Computed values

According to PET-OMat-S (machine-learned potential), the (110) surface of Fe2CoPd in P4/mmm (5.8 Å film) has an E_surf of 2.0 J/m2.
According to r2SCAN meta-GGA, a (001)-oriented monoclinic silver(II) oxide surface (5.4 Å film) has an E_surf of 0.8 J/m2.
At the PET-OMAD-S (machine-learned potential) level, a (110)-oriented RhPtAl2 surface in P4/mmm, tetragonal (8.8 Å film) shows an E_surf of 1.3 J/m2.
According to SevenNet-l3i5 (machine-learned potential), the (001) surface of YNbO4 in P2/c (10.5 Å film) has an E_surf of 0.8 J/m2.
At the DFT-LDA level, a (110)-oriented GeSiO4 surface in C2221, orthorhombic (10.2 Å film) (remark: doubtful: it includes the strain energy of another functional's geometry) shows an E_surf of 1.1 J/m2.
According to DFT (PBE), a (001)-oriented rock salt titanium nitride surface in Fm-3m, cubic (4.2 Å film) (remark: doubtful: it includes the strain energy of another functional's geometry) has an E_surf of 1.3 J/m2.
At the DFT-LDA level, a (110)-oriented CuIn4 surface in Ccce, orthorhombic (5.4 Å film) (remark: doubtful: it includes the strain energy of another functional's geometry) shows an E_surf of 0.6 J/m2.
According to rigid-ion Morse (force field), a (100)-oriented SnSiO4 surface in P-421m, tetragonal (4.5 Å film) has an E_surf of 1.3 J/m2.
At the DFT (PBE) level, a (001)-oriented indium monotelluride surface in Fm-3m, cubic (15.7 Å film) shows an E_surf of 0.2 J/m2.
According to r2SCAN meta-GGA, a (10-10)-oriented NiAs-type chromium monotelluride surface (14.0 Å film) (remark: doubtful: it includes the strain energy of another functional's geometry) has an E_surf of 0.4 J/m2.
At the PET-OMAD-S (machine-learned potential) level, a (001)-oriented Ti3CN2 surface in Immm, orthorhombic (18.0 Å film) shows an E_surf of 2.8 J/m2.
According to PET-OMat-S (machine-learned potential), the (10-10) surface of 1T-NiTe2 in P-3m1 (6.7 Å film) has an E_surf of 0.3 J/m2.
According to r2SCAN meta-GGA, the (110) surface of V2CN in P4/mmm (6.2 Å film) (remark: doubtful: it includes the strain energy of another functional's geometry) has an E_surf of 1.4 J/m2.
According to DFT (PBEsol), the (100) surface of PtPdSi2 in Pmn21 (5.3 Å film) has an E_surf of 1.7 J/m2.
At the DFT (PBE) level, a (001)-oriented orthorhombic perovskite SRO surface (11.2 Å film) shows an E_surf of 1.0 J/m2.
According to MACE-MPA-0 (machine-learned potential), a (11-20)-oriented MgZnO2 surface in R-3m, rhombohedral (6.0 Å film) has an E_surf of 1.7 J/m2.